DFT results

Compound; Space group; Case; Method; Remark; Result; observed
Y3GaO; Pm-3m; -; r²SCAN; -; volume 20.6 Å³/atom; -
Ag3AsS4; I-42m; -; DD-r²SCANH; -; calculated smallest direct gap 1.556 eV; -
CrCu5; Cmmm; -; PBEsol+DMFT; not the ground state; calculated band gap 0.00 eV; -
NbPt; Pmma; -; r²SCAN; without LO-TO splitting; highest zone-center phonon frequency 207 cm-1; -
CsKSbH; P3m1; -; HSE06; -; calculated band gap 1.57 eV; -
TiCuAl6; Cmmm; -; HSE06; doubtful: it includes the strain energy of another functional's geometry; formation energy -0.08 eV/atom; -
SrZnCuGe2; I-4m2; -; r²SCAN; -; phonon-limited resistivity at 300 K 15.0 μΩ cm; -
MgCdZn2TeS3; Cm; -; r²SCAN; -; formation energy -0.95 eV/atom; -
Rb2NaScCl6; Fm-3m; on the lattice of Rb2NaAlCl6; GW (G₀W₀@HSE06); -; "onset of strong absorption (10 per μm) 8.090 eV; reflectance at 589 nm 5.559 %; refractive index at 589 nm 1.617; extinction coefficient at 589 nm 0.000; refractive index at 193 nm 1.787; extinction coefficient at 193 nm 0.000"; -
YTlSSe; P-6m2; -; LDA; -; formation energy -1.51 eV/atom; -
Cu2ZnSiS3Se; Cm; -; r²SCAN; -; hole mass (harmonic mean over directions) 0.585 m_e; -
ScNiF6; R-3; -; GGA-PBEsol; "doubtful; without LO-TO splitting"; highest zone-center phonon frequency 611 cm-1; -
LiTaRuPb; F-43m; -; HSE06; -; calculated smallest direct gap 1.924 eV; -
La2CdCu; P4/mmm; on the lattice of La2AgCu; HSE06; -; "density of states within about 0.2 eV of the Fermi level 0.803 states/eV per atom; mean Fermi velocity 3.982 10⁵ m/s"; -
YMnRuGe2; F222; -; HSE06; -; calculated band gap 0.00 eV; -
Rb2NaIrCl6; Fm-3m; -; r²SCAN; -; hole mass (harmonic mean over directions) 2.341 m_e; -
MoCo; P4/mmm; -2% biaxial strain in the (001) plane; HSE06; -; lowest optical phonon at the zone centre (negative if imaginary) 179.6 cm⁻¹; -
Sc2GaN3; I4/mmm; +2% biaxial strain in the (001) plane, other dimensions held; ωB97X; -; calculated band gap 6.34 eV; -
AlSeH; P1; on the lattice of GaSeH; rVV10; -; "mean distance to the nearest neighbour 1.913 Å; mean distance from the Al site to its 4 nearest neighbours 2.516 Å"; -
B4AlP3As2; R3m; -; r²SCAN; -; "density 3.678 g/cm³; mean distance to the nearest neighbour 2.040 Å; lattice constant a 3.396 Å; lattice constant c 42.43 Å; mean distance from the B site to its 4 nearest neighbours 2.056 Å"; -
hexagonal CoNiP; -; -; GGA-PBEsol; -; density of states within about 0.2 eV of the Fermi level 0.680 states/eV per atom; -
Pb2Mg2S3Se; Pmm2; -; GGA-PBEsol; -; formation energy -0.78 eV/atom; -
MgSnSe2; R-3m; -; GGA-PBEsol; -; formation energy -0.80 eV/atom; -
Ca2CN2I2; C2/m; -; r²SCAN; -; mean distance from the Ca site to its 3 nearest neighbours 2.471 Å; -
Ta4Ni5Ir3; C2/m; -; GGA-PBEsol; -; "density of states within about 0.4 eV of the Fermi level 0.831 states/eV per atom; shear modulus (Hill average) 107.9 GPa; Young's modulus (Hill average) 284.4 GPa; highest zone-centre vibration of the computed cell 240.8 cm⁻¹; energy of mixing from TaIr2 and TaNi2 in the Cmmm structure 8.581 meV/atom; Poisson's ratio (Hill average) 0.318"; -
Be2CdZn2S5; R3m; at 12 GPa; Hartree-Fock; -; calculated band gap 9.14 eV; -
Nb; Im-3m; +1.5% uniaxial strain along [001]; MEAM (force field); -; "energy relative to the unstrained cell 1.793 meV/atom; uniaxial stress, positive in tension 2.124 GPa"; -
ZnS; P63mc; +1% biaxial strain in the (0001) plane; PBEsol0; -; calculated smallest direct gap 3.795 eV; unstrained ZnS (sphalerite, F-43m): band gap = 3.54 eV (298 K)
Mg4HgO5; C2/m; -; AM05; doubtful: it includes the strain energy of another functional's geometry; formation energy -2.22 eV/atom; -
HfOsCoGa; F-43m; -; revTPSS; -; "density of states within about 0.2 eV of the Fermi level 0.241 states/eV per atom; mean Fermi velocity 2.357 10⁵ m/s"; -
OsRuFe2P8; C2/m; -; r²SCAN; -; "highest zone-centre vibration of the computed cell 505.1 cm⁻¹; energy of mixing from RuFeP4 and OsFeP4 in the P2/m structure -0.744 meV/atom"; -
SiZr2TiO8; Cmm2; -; r²SCAN; doubtful; mean electron effective mass 3.03 m_e; -